Simulation summary

Ti4ZnAl4 [I4/mmm]
functional: r2SCAN
net spin moment: 0.00 μB/atom